Simulation summary

We ran ωB97M-V//r2SCAN+rVV10 on trimethylindium adsorbed on a full inhibitor layer of (dimethylamino)trimethylsilane (bound by SiMe3(NMe2) + H* → SiC3H9* + C2H7N; 2.8 per nm²) on amorphous SiO2 with 4.1 OH per nm² (1.45 nm² cell) (remark: not checked against measurements; one patch of a glass that a learned potential made; the slab has a lower form) and found that its molecular adsorption energy (negative if bound) is -0.71 eV.